First-principles data

According to r²SCAN, P incorporated on the N sublattice in MgHN (#40) (1 out of 16) has a cell parameter a of 5.578 Å, a unit-cell edge length b of 4.650 Å, a unit-cell edge length c of 4.613 Å, an average distance from the dopant site to its nearest neighbor of 1.420 Å and a ΔV_atom/V_atom of 4.352 %. According to r²SCAN, ordered Mg0.5Zn0.5Pt3 (#225) has a volume per atom of 15.0 A^3/atom. At the PBEsol level, neutral antisite Ag on the Au sublattice (site 1 of 4) in intermetallic Au7Ag3 (#2) (30-atom supercell) shows a mean density of states in a window of roughly ±0.4 eV centred on E_F of 0.259 states/eV per atom. At the PBEsol level, the (110) face of CsKPdH2 (cesium potassium palladium hydride) (#107) (6.0 Å thin film) shows a γ_surf of 0.16 J m⁻². At the r²SCAN level, a (010) film of Mn2Ir (about 7 Å thick, with Ru for the outermost Ir) (remark: doubtful) shows a work function Φ of 4.31 eV. According to PBEsol, ordered FeGa0.25Al0.75 (#47) has a volume per atom of 11.5 A^3/atom. At the HSE06 level, Pt incorporated on the Ir sublattice (next to 6 Al, 2 Ir and 3 Ta) in intermetallic TaIrAl (#189) (1 out of 9) shows a mean density of states in a window of roughly ±0.4 eV centred on E_F of 0.303 states/eV per atom. According to mBEEF, a freestanding sheet of neptunyl(VI) fluoride (#166) (2-layer stack) has a largest on-site spin moment of 1.082 μB.